[r²SCAN] Mn3FeSi4 (space group R3, rhombohedral): density ρ = 5.96 g/cm3, formation energy with respect to competing phases = 21 meV/atom, cohesion energy = 4.44 eV/atom, density of states at the Fermi level = 0.29 per eV per atom
[GGA-PBEsol] antiperovskite La3InN: density ρ = 6.98 g/cm3, formation energy with respect to competing phases = -61 meV/atom, density of states at the Fermi level = 0.51 per eV per atom [experiment: density = 6.821 g/cm³ (cubic, calculated from X-ray lattice parameter)]
[r²SCAN] CaY7Ag2Si6As4 (space group R3m, rhombohedral): density ρ = 5.07 g/cm3, formation energy with respect to competing phases = 29 meV/atom, cohesion energy = 4.88 eV/atom, density of states at the Fermi level = 0.16 per eV per atom
[r²SCAN] ScGa(BO3)2 (space group R-3): density ρ = 4.15 g/cm3, formation energy with respect to competing phases = -1 meV/atom, cohesion energy = 6.41 eV/atom
[r²SCAN] Ti2AgHg (space group P4/nmm): density ρ = 9.26 g/cm3, cohesion energy = 3.18 eV/atom, density of states at the Fermi level = 0.50 per eV per atom
[r²SCAN] YThFeCo3Al2 (space group Pmma, orthorhombic): density ρ = 7.20 g/cm3, formation energy with respect to competing phases = 95 meV/atom, cohesion energy = 4.78 eV/atom, density of states at the Fermi level = 0.63 per eV per atom
[r2SCAN+rVV10] Al4Cr5Se12 (space group P2/m): density ρ = 4.67 g/cm3, formation energy with respect to competing phases = 37 meV/atom, cohesion energy = 4.01 eV/atom, density of states at the Fermi level = 0.23 per eV per atom
[r²SCAN] CaSm2NiO6 (space group P21/c, monoclinic): density ρ = 6.74 g/cm3, formation energy with respect to competing phases = 34 meV/atom
[r²SCAN] Cs4Rb6K4Si4Te3F24 (space group R-3m, rhombohedral): density ρ = 3.35 g/cm3, formation energy with respect to competing phases = 18 meV/atom, cohesion energy = 4.24 eV/atom
[r²SCAN] Sc4CO3 (space group C2/m): density ρ = 4.36 g/cm3, formation energy with respect to competing phases = 7 meV/atom, cohesion energy = 6.75 eV/atom, density of states at the Fermi level = 0.30 per eV per atom
[r2SCAN+rVV10] Mg3CTe (space group Pm-3m, cubic): density ρ = 3.98 g/cm3, formation energy with respect to competing phases = 57 meV/atom, cohesion energy = 3.49 eV/atom
[r2SCAN+rVV10] YBe2 (space group P6/mmm, hexagonal): density ρ = 3.53 g/cm3, formation energy with respect to competing phases = 182 meV/atom, cohesion energy = 4.00 eV/atom, density of states at the Fermi level = 0.80 per eV per atom
[r²SCAN] Ca2Y4O4TeF6 (space group I4/mmm, tetragonal): density ρ = 4.80 g/cm3, formation energy with respect to competing phases = 14 meV/atom, cohesion energy = 6.26 eV/atom
[r²SCAN] PtBe (space group R-3m): density ρ = 13.98 g/cm3, formation energy with respect to competing phases = 316 meV/atom, cohesion energy = 5.19 eV/atom, density of states at the Fermi level = 0.36 per eV per atom
[r²SCAN] KPd5Ge3 (space group Cmcm, orthorhombic): density ρ = 7.83 g/cm3, formation energy with respect to competing phases = 47 meV/atom, cohesion energy = 4.12 eV/atom, density of states at the Fermi level = 0.38 per eV per atom
[r²SCAN] Zr3Sb (space group I-4, tetragonal): density ρ = 7.08 g/cm3, formation energy with respect to competing phases = -18 meV/atom, cohesion energy = 5.48 eV/atom, density of states at the Fermi level = 0.60 per eV per atom